When SrZnTl [P63/mmc] is calculated with r2SCAN, the bulk modulus B is 37 GPa.